Computed values

| crystal | symmetry | case | functional | remark | result |
|---|---|---|---|---|---|
| Ba2Nb5O9 | P4/mmm | Se substituting for O (site 1 of 4), 1 in 18 | vdW-DF-cx | - | density of states within about 0.4 eV of the Fermi level 0.280 states/eV per atom |
| KBr3 | P-1 | (001) surface, 21.0 Å film | DFT-PBEsol | - | electron affinity 4.43 eV |
| CoNiPtCu4 | C2/c | - | DFT-r2SCAN | - | density of states within about 0.4 eV of the Fermi level 0.655 states/eV per atom; spin polarisation near the Fermi level -48.45 %; largest spin moment on one atom 2.035 μB |
| InAl5P6 | C222 | neutral missing P atom (next to 3 Al and 1 In), 24-atom supercell, elemental reference states | DFT-PBEsol | - | defect formation energy 3.48 eV |
| HfWSi | Pnma | Sc substituting for Hf, 1 in 8 | DFT-PBEsol | - | density of states within about 0.4 eV of the Fermi level 0.366 states/eV per atom |
| In5Al | Cmmm | - | DFT-r2SCAN | doubtful | density of states within about 0.4 eV of the Fermi level 0.452 states/eV per atom |
| Mg3CdSn2O8 | Pm | - | DFT-HSE06 | - | calculated band gap 3.96 eV |
| Sc6ZnSnN8 | P-42m | Sc-site Y (site 2 of 3), substitution level 1/12 | DFT-r2SCAN | - | substitution energy 0.51 eV |
| Cu3Ga3SiSe8 | P-4 | Cu-site Ag (site 2 of 2), substitution level 1/6 | DFT-PBEsol | - | calculated widest gap near the Fermi level 0.769 eV; calculated gap between filled and empty levels 0.769 eV |
| Ti2VC3 | I4/mmm | (100) surface plane, film 7.5 angstroms in thickness | MGGAC | - | calculated band gap 0.00 eV |
| CdZn4SSe4 | I-4m2 | neutral H interstitial, 30-atom host supercell | DFT-r2SCAN | - | net spin moment of the cell 0.969 μB; largest spin moment on one atom 0.118 μB |
| Au3Ag | P63/mmc | (0001) surface plane, film 7.2 angstroms in thickness | r2SCAN+rVV10 | doubtful: it includes the strain energy of another functional's geometry | surface energy 1.13 J/m² |
| LaRh2GaGe | I4mm | neutral Ga-on-Ge antisite, 25-atom cell | DFT-PBEsol | - | density of states within about 0.4 eV of the Fermi level 0.498 states/eV per atom |
| RhPt8Pd2 | C2/m | (100) surface plane, film 20.3 angstroms in thickness | HSE12s | - | density of states within about 0.2 eV of the Fermi level 1.096 states/eV per atom |
| Ga7P4Sb3 | Cm | neutral Sb-on-P antisite (site 3 of 4), 42-atom cell, from the pure elements | DFT-r2SCAN | - | defect formation energy 0.47 eV |
| Ca4Ir4RuAu3 | P2/m | - | PET-OMat-S (machine-learned potential) | - | shear modulus (Hill average) 46.18 GPa; Young's modulus (Hill average) 122.6 GPa; highest zone-centre vibration of the computed cell 224.8 cm⁻¹; energy of mixing from CaIrAu and CaIrRu in the Imma structure -11.45 meV/atom; Poisson's ratio (Hill average) 0.327; longitudinal speed of sound in a polycrystal 3.924 km/s |
| CsRb2TaS2Se2 | Fmm2 | - | LAK | - | volume 36.5 Å³ per atom |
| Sn3AsTe2 | C2/m | (001) surface, 6.6 Å film | DFT-r2SCAN | - | density of states within about 0.2 eV of the Fermi level 0.370 states/eV per atom |
| Pt2Pd8MgInGe2 | I4/mmm | - | DFT-r2SCAN | - | density 11.31 g/cm³; mean distance to the nearest neighbour 2.588 Å; lattice constant a 5.657 Å; lattice constant c 14.00 Å; mean distance from In to its 12 nearest neighbours 2.838 Å; mean distance from Mg to its 12 nearest neighbours 2.832 Å |
| CuSn2As3 | Cc | - | DFT-r2SCAN | - | shortest distance between two atoms 2.364 Å |
| VHf2TaC4 | R-3m | - | DFT-HSE06 | - | calculated band gap 0.00 eV |
| Ba2CuAg3O4 | C2/m | - | DFT-r2SCAN | - | hole mass (harmonic mean over directions) 0.844 m_e; median energy of the optical transitions 5.460 eV; energy of mixing from BaCu2O2 and BaAg2O2 in the I41/amd structure -3.074 meV/atom |
| YNbSi | P4/nmm | Nb-site Sc, substitution level 1/8 | DFT-HSE06 | - | density of states within about 0.4 eV of the Fermi level 0.619 states/eV per atom |
| Ga2BAs2Sb | Imm2 | - | DFT-PBEsol | - | calculated smallest direct gap 0.907 eV |